When MoNi₄Rh (F4̄3m, cubic) is calculated with r²SCAN, the absorption of a small sphere in water (400 to 700 nm) is 9.7 μm²/μm³ and the absorption of a small sphere in water (700 to 1350 nm) is 2.1 μm²/μm³.

We ran r²SCAN on TiSe (P-6m2) and found that its absorption of a small sphere in water (400 to 700 nm) is 15 μm²/μm³ and its absorption of a small sphere in water (700 to 1350 nm) is 4.4 μm²/μm³.